{"formula": "ScGe₂SbSe₅", "sg": "P3m1, #156", "xc": "r2SCAN+rVV10", "formation energy [eV per atom]": -0.68}
{"formula": "W2MoO9", "sg": "Cmmm", "case": "-3% biaxial strain in the (001) plane", "xc": "GGA-PBEsol", "longest distance from W to its first shell of neighbours [Å]": 1.908, "strain normal to the (001) plane [%]": 0.346}